DFT results

[HSE06 on r2SCAN geometries] amorphous Ga-Zn oxide (Ga:Zn = 5:1), O atom (bonded to 3 Ga; 3.90 Å from the defect) at an O vacancy (charge 0; the missing O was bonded to 3 Ga; nearest metals Ga at 1.5 Å, Ga at 1.7 Å, Ga at 2.4 Å, Ga at 3.1 Å and Ga at 3.4 Å) (remark: such values missed their lab check; a learned potential made the glass): ¹⁷O quadrupolar coupling constant C_Q = 6.37 MHz
[LAK on r2SCAN geometries] In-Zn-O in the amorphous phase (In:Zn at. ratio 1:2), O atom (bonded to 2 In and 2 Zn; 3.38 Å from the defect) at interstitial H (charge +1; as a hydroxyl; nearest metals Zn at 2.4 Å, Zn at 2.5 Å, Zn at 2.6 Å, In at 2.7 Å and Zn at 3.0 Å) (remark: such values missed their lab check; a learned potential made the glass): ¹⁷O quadrupolar coupling constant C_Q = 1.88 MHz
[r2SCAN with semicore states] amorphous oxide with a metal composition of In:Ga:Zn = 3:2:1, O atom (bonded to 1 In, 1 Ga and 1 Zn at 1.84 to 2.05 Å), quenched sample no. 6, free of defects (remark: such values missed their lab check; a learned potential made the glass): ¹⁷O quadrupolar coupling constant C_Q = 5.33 MHz
[r²SCAN] amorphous oxide with a metal composition of In:Ga:Zn = 2:1:3, O atom (bonded to 2 In, 1 Ga and 1 Zn; 3.42 Å from the defect) at an O vacancy (charge +2; the missing O was bonded to 2 In and 1 Zn; nearest metals Zn at 2.4 Å, Zn at 2.6 Å, In at 2.7 Å, In at 3.0 Å and In at 3.1 Å) (remark: such values missed their lab check; a learned potential made the glass): ¹⁷O quadrupolar coupling constant C_Q = -3.01 MHz, EFG tensor asymmetry = 0.76
[r2SCAN with semicore states] amorphous oxide with a metal composition of In:Ga:Zn = 3:1:1, O atom (bonded to 2 In and 1 Ga at 1.87 to 2.13 Å), quenched sample no. 7, free of defects (remark: such values missed their lab check; a learned potential made the glass): ¹⁷O quadrupolar coupling constant C_Q = 3.96 MHz
[LAK on r2SCAN geometries] amorphous oxide with a metal composition of In:Ga:Zn = 1:3:2, O atom (bonded to 2 Ga and 1 Zn; 2.88 Å from the defect) at interstitial H (charge -1; as a hydroxyl; nearest metals Ga at 2.3 Å, Zn at 2.5 Å, Zn at 3.0 Å, In at 3.2 Å and Zn at 3.4 Å) (remark: such values missed their lab check; a learned potential made the glass; metals trap two of the electrons, and in HSE06 such forms are almost never as stable as charge +1): ¹⁷O quadrupolar coupling constant C_Q = 4.60 MHz
[LAK on r2SCAN geometries] In-Zn-O in the amorphous phase (In:Zn at. ratio 5:1), O atom (bonded to 3 In and 1 Zn at 2.09 to 2.21 Å), quenched sample no. 6, free of defects (remark: such values missed their lab check; a learned potential made the glass): ¹⁷O quadrupolar coupling constant C_Q = -1.67 MHz
[LAK on r2SCAN geometries] amorphous In-Ga oxide (In:Ga = 1:5), O atom (bonded to 3 Ga; 2.75 Å from the defect) (the lower in coupling of 2 such) at an O vacancy with one H 3.2 Å away (charge -1; as H on metal; the missing O was bonded to 3 Ga; the metals nearest to the vacant site are Ga at 1.6 Å, In at 1.8 Å, Ga at 2.1 Å, Ga at 3.1 Å and Ga at 3.4 Å) (remark: such values missed their lab check; a learned potential made the glass; metals trap two of the electrons, and in HSE06 such forms are almost never as stable as charge +1): ¹⁷O quadrupolar coupling constant C_Q = 4.35 MHz
[r²SCAN] In-Ga-O in the amorphous phase (In:Ga at. ratio 1:2), O atom (bonded to 2 In and 1 Ga; 2.41 Å from the defect) at an O vacancy with one H 2.7 Å away (charge -1; as H on metal; the missing O was bonded to 1 In and 2 Ga; the metals nearest to the vacant site are Ga at 0.8 Å, In at 2.3 Å, Ga at 2.8 Å, Ga at 3.2 Å and Ga at 3.5 Å) (remark: such values missed their lab check; a learned potential made the glass; metals trap two of the electrons, and in HSE06 such forms are almost never as stable as charge +1): ¹⁷O quadrupolar coupling constant C_Q = -3.57 MHz, EFG tensor asymmetry = 0.76
[r2SCAN with semicore states] amorphous oxide with a metal composition of In:Ga:Zn = 2:3:1, O atom (bonded to 1 In and 2 Ga at 1.83 to 2.10 Å), quenched sample no. 4, free of defects (remark: such values missed their lab check; a learned potential made the glass): ¹⁷O quadrupolar coupling constant C_Q = 5.62 MHz
[r²SCAN] Ga-Zn-O in the amorphous phase (Ga:Zn at. ratio 1:2), O atom (bonded to 2 Ga and 2 Zn; 2.93 Å from the defect) at an O vacancy holding two H (charge 0; as two H on metals; the missing O was bonded to 2 Ga and 1 Zn; nearest metals Zn at 1.7 Å, Ga at 2.3 Å, Ga at 2.3 Å, Zn at 3.4 Å and Ga at 3.4 Å) (remark: such values missed their lab check; a learned potential made the glass): ¹⁷O quadrupolar coupling constant C_Q = -1.48 MHz, EFG tensor asymmetry = 0.66
[r2SCAN with semicore states] In-Zn-O in the amorphous phase (In:Zn at. ratio 1:5), O atom (bonded to 1 In and 3 Zn at 1.99 to 2.08 Å), quenched sample no. 3, free of defects (remark: such values missed their lab check; a learned potential made the glass): ¹⁷O quadrupolar coupling constant C_Q = -2.51 MHz